compound, space group, theory, mean Bader basin volume (La) [Å³], mean Bader basin volume (Ni) [Å³], mean Bader basin volume (Rh) [Å³]
La2NiRh, "P2_1/m, #11", r²SCAN, 23.1, 20.9, 25.6